First-principles data

The reaction MoCl5 → MoCl4* + Cl* at a full inhibitor layer of butylphosphonic acid (bound by BuPO3H2 + OH* → PC4H10O3* + H2O; 3.3 per nm²) on a-HfO₂ (6.7 OH/nm²) (1.19 nm² cell) was studied in r2SCAN+rVV10 (remark: an unconfirmed saddle; one patch of a glass that a learned potential made), where its reacting Mo-O distance at the transition state equals 2.00 Å, its reacting Cl-Hf distance at the transition state equals 3.16 Å and its reacting Mo-Cl distance at the transition state equals 2.55 Å.

Within r2SCAN+rVV10, the reaction Hf-N + H2O → Hf-OH + H-N of one molecule with one Hf-N bond in Hf₂Si₂O₅N₂ in non-crystalline form (at one 2.08 Å bond picked as typical, with the attacked Hf bonded to 5 O and 2 N, and the leaving N to 1 Si and 2 Hf at angles of 106° and 122° to the bond, in the product) (remark: a learned potential made the glass; other bonds change too; the attacked bond doesn't fully break) is found to have a distance from the attacked Hf to the leaving N of 2.20 Å, a distance from the attacked Hf to the molecule's O of 2.23 Å, a distance from the molecule's O to the transferred H of 3.76 Å and a distance from the leaving N to the transferred H of 1.04 Å.

Within detailed balance with unit sticking on rev-vdW-DF2, CH2CCHCCH adsorbed on Al/Ni-terminated NiAl(110) (remark: this method missed its lab check on binding energies) is found to have a log10 of the desorption rate constant in s⁻¹ (200 °C) of -11.2, a log10 of the desorption rate constant in s⁻¹ (300 °C) of -5.7 and a log10 of the desorption rate constant in s⁻¹ (400 °C) of -1.9.

Within optB88-vdW//r2SCAN+rVV10, the reaction Zr(NMe2)4 → Zr(NMe2)3* + NMe2* (Zr(NMe2)4 = tetrakis(dimethylamido)zirconium) on clean (111) facet of Cu (0.88 nm² cell) (remark: r2SCAN+rVV10 missed its lab check on barriers; crowded by its periodic images) is found to have an activation barrier (from the adsorbed state) of 0.59 eV and a transition-state energy (relative to the separated reactants) of -1.08 eV.

Within rev-vdW-DF2, an adlayer of ScCp on Sc/Si-terminated ScSi(010) (axes c < a < b) (1.16 nm² cell) (remark: not checked against measurements; lies above a mixture of thinner and denser layers in rev-vdW-DF2) is found to have a mean formation energy per adsorbate (1.7 per nm², against Sc(s), CH4(g) and H2(g)) of 4.04 eV and a mean formation energy per adsorbate (2.6 per nm², against Sc(s), CH4(g) and H2(g)) of 3.93 eV.

Within ωB97M-V/SMD//B3LYP-D4, the aqueous cleavage of the Si-Si bond of Si(SiH3)(OH)2-SiH3 (a cluster model of silicon) by NH3 (3 further explicit waters, etchant at 1 mol/L, associative path) (remark: this method missed its lab check) is found to have an electronic energy of the reactant complex relative to the separated reactants of -42.6 kJ/mol, an electronic energy of the first transition state relative to the separated reactants (Si-N forms) of -15.5 kJ/mol, an electronic energy of the first intermediate relative to the separated reactants (adduct) of -24.0 kJ/mol, an electronic energy of the second transition state relative to the separated reactants (Si-Si breaks) of 23.3 kJ/mol, an electronic energy of the second intermediate relative to the separated reactants (with the bond broken and a new group on the center) of 23.2 kJ/mol and an electronic energy of the third transition state relative to the separated reactants (H transfer) of 35.2 kJ/mol.

Within r2SCAN on r2SCAN+rVV10 geometries, the adsorbed product of the step SiCl4 → SiCl3* + Cl* on bare Mo(110) (coverage 0.89 per nm²) (remark: the product may have lower forms) is found to have a work function with the adsorbate of 4.66 eV.

An ordered monolayer of the aminosilane C16H21NSi (O-H* + R-SiMe2(NMe2) → O-SiMe2R* + HNMe2, R = biphenyl-4-yl) on α-quartz SiO2(0001) with 9.7 geminal silanols per nm² (2.44 molecules per nm², 2 per cell) was studied in r2SCAN+rVV10 on rev-vdW-DF2 geometries (remark: not checked against measurements; includes a rearrangement of the surface), where its reaction energy per molecule (from the uncoated surface and the gas, negative if favourable) equals -1.07 eV.

Within HSE06-D3(BJ), the band of the rock of NH2 bonded to Si (one mode per cell) at the reacting site after the step N-H* + SiMe3Cl → N-SiMe2Cl* + CH4 on (0001) surface of β-Si₃N₄ bearing 6.0 NH₂ and 6.0 NH per square nanometer (1.5 nm² cell) (remark: such values missed their lab check in r2SCAN+rVV10; the product may have lower forms; less sure, as it couples to atoms that were held) is found to have a harmonic wavenumber of 896 cm-1.

the Fe + Cs system (two neutral atoms in free space) (lowest electronic state found, relative to the separate atoms) was studied in scalar-relativistic LDA (remark: not checked against measurements), where its interaction energy (0.3 Å apart) equals 8754.3 eV, its interaction energy (0.35 Å apart) equals 5899.6 eV, its interaction energy (0.4 Å apart) equals 4134.7 eV, its interaction energy (0.45 Å apart) equals 2951.9 eV, its interaction energy (0.5 Å apart) equals 2105.7 eV and its interaction energy (0.6 Å apart) equals 1133.0 eV.

(C5H5)Al(N(CH₃)₂)(a) → Al(N(CH₃)₂)(a) + C5H5(a) over Al/Ir-terminated IrAl(110) was studied in harmonic transition-state theory on r2SCAN+rVV10//rev-vdW-DF2 (remark: the same calculation in rev-vdW-DF2 missed its lab check on barriers), where its log10 of the forward rate constant in s⁻¹ (200 °C) equals 8.2, its log10 of the forward rate constant in s⁻¹ (300 °C) equals 9.2, its log10 of the forward rate constant in s⁻¹ (400 °C) equals 9.9 and its log10 of the backward rate constant in s⁻¹ (300 °C, per site at unit coverages) equals 9.8.

Within rev-vdW-DF2, the loss of one O atom from adsorbed CFO to the Rh(211) surface, leaving CF* and O* (remark: this method missed its lab check) is found to have an activation barrier from the adsorbed reactant of 1.22 eV.